Calculated properties

formula  space group  system  functional  volume [Å³ per atom]
CaCu  #221  -  r2SCAN  22.0
Cd3ZnS3Te  Pm  -1% biaxial strain in the (010) plane  PBEsol  25.2